Computed values

| Compound | System | Method | Remark | O K-edge absorption onset at a cross section of 0.25 Mb [eV] | Normalized first moment of the O K-edge XAS spectrum over 528–548 eV [eV] | Position of the 1st of 3 absorption peaks at the O K edge [eV] | O K-edge absorption peak energy (2nd of 3 peaks) [eV] | hν at O K-edge XAS peak 3 of 3 [eV] |
|---|---|---|---|---|---|---|---|---|
| amorphous InGaZnO4 quenched at 270 K/ps | O atom (neighbours Zn at 2.00 Å (which has 4 O), Ga at 2.01 Å (5 O), In at 2.06 Å (6 O), In at 2.26 Å (5 O)), quenched sample #3, defects: none, rearranged to lower energy, broadening: 1 eV, energy calibration: measured ZnO peak | r2SCAN with a full core hole | such values missed their lab check; a learned potential made the glass | 531.80 | 538.82 | 533.3 | 540.7 | 545.5 |